Calculated properties

We ran LDA on neutral V$_\text{Cl}$ in ordered Zr$_{0.5}$Ti$_{0.5}$Br$_{1.5}$Cl$_{1.5}$ (No. 157) (vs. pure elements, 24 atoms/cell) (remark: doubtful: it includes the strain energy of another functional's geometry) and found that its formation energy is 4.17 eV.
We ran PBE on neutral Hg$_\text{Se}$ (next to 4 Hg) in ordered Cd$_{0.6}$Hg$_{0.4}$S$_{0.6}$Se$_{0.4}$ (No. 160) (vs. pure elements, 40 atoms/cell) and found that its formation energy is 1.64 eV.
When neutral V$_\text{Cd}$ in copper cadmium oxide Cu$_{2}$CdO$_{4}$ (No. 141) (vs. pure elements, 28 atoms/cell) is calculated with SevenNet-0 (machine-learned potential), the formation energy is 3.76 eV.
We ran PBE+D3(BJ) on a neutral Cl vacancy in ZrNCl (R-3m) (24-atom cell, from the pure elements) and found that its formation energy is 3.75 eV.
When a neutral Ta vacancy (site 1 of 2) in MgHfTa2O8 (C2) (24-atom cell, from the pure elements) is calculated with PBE, the formation energy is 16.07 eV.
We ran PBEsol on neutral V$_\text{Se}$ in pyrite-type CdSe$_{2}$ (supercell size: 24 atoms, chemical potential limit: Se-rich) and found that its formation energy is 0.83 eV.
When neutral V$_\text{Sr}$ in strontium tantalum oxide Sr$_{2}$Ta$_{2}$O$_{7}$ (No. 227) (vs. pure elements, 44 atoms/cell) is calculated with PBEsol (remark: doubtful: it includes the strain energy of another functional's geometry), the formation energy is 8.31 eV.
We ran r²SCAN on neutral O$_\text{i}$ in yttrium lutetium chloride YLuCl$_{6}$ (No. 174) (vs. pure elements, 24 atoms/cell) and found that its formation energy is 0.45 eV.
When neutral V$_\text{Al}$ in LiRhAl$_{2}$ intermetallic (No. 225) (vs. pure elements, 32 atoms/cell) is calculated with PBEsol, the formation energy is 2.19 eV.
When neutral V$_\text{Si}$ in SiO$_{2}$ (No. 152) (supercell size: 27 atoms, chemical potential limit: Si-rich) is calculated with LDA (remark: doubtful), the formation energy is 17.25 eV.
We ran r²SCAN on neutral Al$_\text{Cd}$ in Al$_{2}$Cd intermetallic (No. 139) (supercell size: 27 atoms, chemical potential limit: Cd-rich) (remark: doubtful: it includes the strain energy of another functional's geometry) and found that its formation energy is -0.31 eV.
We ran MACE-MPA-0 (machine-learned potential) on neutral Ti$_\text{Ta}$ in tantalum titanium carbide Ta$_{3}$TiC$_{4}$ (No. 221) (vs. pure elements, 32 atoms/cell) and found that its formation energy is -0.68 eV.
We ran RPBE on neutral V$_\text{Al}$ (site 1 of 2) in scandium aluminum indium oxide ScAl$_{2}$InO$_{6}$ (No. 146) (vs. pure elements, 40 atoms/cell) (remark: doubtful: it includes the strain energy of another functional's geometry) and found that its formation energy is 11.83 eV.
We ran LDA on neutral W$_\text{Mo}$ in ordered W$_{0.5}$Mo$_{0.5}$S$_{2}$ (No. 187) (vs. pure elements, 24 atoms/cell) (remark: doubtful: it includes the strain energy of another functional's geometry) and found that its formation energy is 0.23 eV.
We ran PBEsol on neutral Xe$_\text{i}$ in ordered NaBr$_{0.75}$Cl$_{0.25}$ (No. 123) ((001) biaxial strain ε = +1%, 32-atom cell, relative to the pure elements) and found that its formation energy is 2.47 eV.
When neutral V$_\text{Mo}$ (14-fold site) in NbWMo$_{2}$ intermetallic (No. 35) (vs. pure elements, 36 atoms/cell) is calculated with MACE-MPA-0 (machine-learned potential), the formation energy is 3.49 eV.